Simulation summary

| Formula | Space group | Theory | n (r²SCAN) | Birefringence Δn (r2SCAN) |
|---|---|---|---|---|
| thallium vanadium sulfide (Tl3VS4) | #217 | r²SCAN, on the structure from r²SCAN+rVV10, of the electrons alone, at long wavelengths | 2.731 | 0.000 |
| Cu2ZnB2S5 | #1 | r²SCAN, on the structure from HSE06, of the electrons alone, at long wavelengths | 2.704 | 0.092 |
| Mg3AsN | #74 | r²SCAN, on the structure from r²SCAN, of the electrons alone, at long wavelengths | 2.918 | 0.008 |
| caesium tungstate (Cs2WO4) | #12 | r²SCAN, on the structure from r²SCAN+rVV10, of the electrons alone | 1.656 | 0.024 |
| LiCuO | #139 | r²SCAN, on the structure from HSE06, of the electrons alone | 2.316 | 0.156 |
| Rb2Ag2SiS4 | Fddd | r²SCAN, on the structure from r²SCAN+rVV10, of the electrons alone | 2.082 | 0.190 |
| SbAsClF7 | P-1 | r²SCAN, on the structure from r²SCAN+D4, of the electrons alone | 1.508 | 0.110 |
| sulvanite copper niobium sulfide | #215 | r²SCAN, on the structure from HSEsol, of the electrons alone, at long wavelengths | 2.455 | 0.000 |
| LuCu5S4 | #15 | r²SCAN, on the structure from r²SCAN, of the electrons alone | 3.039 | 0.240 |
| LiAl(CN2)2 | #15 | r²SCAN, on the structure from r²SCAN+rVV10, of the electrons alone | 1.866 | 0.546 |
| B4PS3 | #10 | r²SCAN, on the structure from HSE06, of the electrons alone, at long wavelengths | 2.511 | 0.413 |
| SrAg2SiSe4 | I-42m | r²SCAN, on the structure from HSE06, of the electrons alone | 2.565 | 0.276 |